Calculated properties

| crystal | case | theory | remark | mean Si–host bond distance at a third-layer site between the dimer rows [Å] |
|---|---|---|---|---|
| clean diamond(001)-2×1 | neutral Si atom on C's site, 1.01 nm² cell | r²SCAN+rVV10 | its electronic state is in doubt | 1.77 |